DFT results

According to DFT-r2SCAN, Cu3BeSe2Te2 in C2, monoclinic has a mass density of 5.850 g/cm^3, an average nearest-neighbour interatomic distance of 2.328 Å, an a of 12.47 Å, a unit-cell parameter b of 5.569 Å, a cell length c of 5.557 Å and a conventional unit-cell parameter β of 115.6 degrees.

At the DFT-r2SCAN level, nickel boride (NiB4) in R-3m, rhombohedral shows an average DOS within approximately ±0.4 eV of the Fermi level of 0.164 states/eV per atom.

According to DFT-HSE06, a neutral Ir-on-Ga antisite (Ir_Ga) (11-fold site) in intermetallic ZrIrGa5 in P4/mmm, tetragonal (28-atom cell, from the pure elements) (remark: doubtful: it includes the strain energy of another functional's geometry) has a ΔEf of -0.33 eV.

According to PET-OMat-S (machine-learned potential), Ag2Pt3Cu3 in R-3m has a Debye temperature (elastic) of 266.9 K.

According to HSEsol, the (010) facet of barium copper bismuth selenide (BaCuBiSe3) in P2_1/m, monoclinic (6.2 Å film) has a calculated E_gap of 1.49 eV.

According to DFT-HSE06, the neutral H interstitial (H_i) in scandium aluminum nitride (Sc5AlN6) in Cmmm, orthorhombic (24-atom cell, from the pure elements) (remark: doubtful: it includes the strain energy of another functional's geometry) has a ΔEf of 1.19 eV.

According to DFT-HSE06, Bi2PbPo4 in R-3m, rhombohedral (remark: doubtful: the gap is so narrow that the bands may be inverted) has a directionally averaged hole effective mass (harmonic mean) of 0.079 mₑ.

According to rev-vdW-DF2, I substituting for Se in V2Se in P4/nmm (1 in 8) (remark: doubtful: it includes the strain energy of another functional's geometry) has a substitutional energy of 1.44 eV.

At the BLYP level, intermetallic Au2CuZn4 (0001) in R-3m, rhombohedral (13.6 Å film) shows an average DOS within approximately ±0.2 eV of the Fermi level of 0.282 states/eV per atom.

According to DFT (LDA), intermetallic Ca2Bi3 (100) in C2/m, monoclinic (12.0 Å film) has an average DOS within approximately ±0.2 eV of the Fermi level of 0.576 states/eV per atom.

At the DFT-r2SCAN level, the neutral O interstitial (O_i) in barium copper nitride (Ba2CuN2) in I4/mmm, tetragonal (25-atom cell) shows an average DOS within approximately ±0.4 eV of the Fermi level of 0.587 states/eV per atom.

At the DFT-PBEsol level, substitutional In on the Zn site (In_Zn) (site 1 of 2) in zinc telluride (ZnTe) in Pmmn, orthorhombic (1 in 12) shows an a of 4.305 Å, a unit-cell parameter b of 13.47 Å, a cell length c of 6.438 Å, a mean dopant-site bond length (CN = 4) of 2.880 Å and a volumetric strain based on volume per atom of 2.073 %.

At the HISS level, the (10-11) facet of magnesium beryllium nitride (MgBe2N2) in P-3m1, trigonal (13.6 Å film) shows a calculated lowest direct band-gap energy E_dir of 4.121 eV.

At the PET-OMat-S (machine-learned potential) level, K2MnI6 in Fm-3m shows an isotropic Poisson ratio (VRH) of 0.335, a longitudinal acoustic velocity (polycrystalline average) of 1.962 km/s, a shear sound speed (polycrystalline) of 0.978 km/s and a Debye temperature (elastic) of 95.11 K.

According to r²SCAN+D3(BJ), Cl substituting for S (site 3 of 4) in Pt4S4Se3Te in Pm (1 in 8) has an a of 6.371 Å, a unit-cell parameter b of 3.684 Å, a cell length c of 10.41 Å, a mean dopant-site bond length (CN = 3) of 2.598 Å and a volumetric strain based on volume per atom of 1.705 %.

At the DFT-r2SCAN level, KNa2P in Fm-3m shows a volume per atom of 23.0 Å³ per atom.

According to DFT-PBEsol, intermetallic TiFe7 in Im-3m, cubic (remark: doubtful) has an average DOS within approximately ±0.4 eV of the Fermi level of 0.817 states/eV per atom, a spin polarization near the Fermi level of 21.69 % and a maximum local spin moment of 2.175 Bohr magnetons.

At the PET-OMat-S (machine-learned potential) level, intermetallic RuCoCu4Au3 in Imm2, orthorhombic shows a B0 of 149 GPa.

According to DFT-r2SCAN, substitutional Ir on the W site (Ir_W) in monoclinic tungsten diphosphide (1 in 12) has an a of 8.467 Å, a unit-cell parameter b of 3.220 Å, a cell length c of 7.448 Å, a mean dopant-site bond length (CN = 11) of 2.750 Å and a volumetric strain based on volume per atom of 0.378 %.

At the HISS level, a neutral W-on-Te antisite (W_Te) in a sheet of WSTe (48-atom cell) shows a calculated largest eigenvalue gap in the neighborhood of the Fermi level of 1.112 eV, a calculated gap between the highest occupied and lowest unoccupied levels of 1.112 eV, a total spin moment per cell of 2 Bohr magnetons and a maximum local spin moment of 1.532 Bohr magnetons.

At the DFT-r2SCAN level, the neutral Ar interstitial (Ar_i) in intermetallic BaZnGa2Al in I-4m2, tetragonal (25-atom cell, from the pure elements) shows a ΔEf of 4.97 eV.

At the PET-OMAD-S (machine-learned potential) level, Sr5Ca in P-62m shows a C44 of 6.24 GPa, an isotropic Poisson ratio (VRH) of 0.280, a longitudinal acoustic velocity (polycrystalline average) of 2.828 km/s, a shear sound speed (polycrystalline) of 1.563 km/s and a Debye temperature (elastic) of 140.7 K.

At the PET-OMat-S (machine-learned potential) level, magnesium cadmium telluride (Mg2CdTe3) in Cc, monoclinic shows a volume per atom of 35.1 Å³ per atom.

According to r²SCAN+rVV10, substitutional Co on the Ir site (Co_Ir) in intermetallic Zr3Ir in C2, monoclinic (1 in 8) (remark: doubtful: it includes the strain energy of another functional's geometry) has a substitutional energy of 1.91 eV.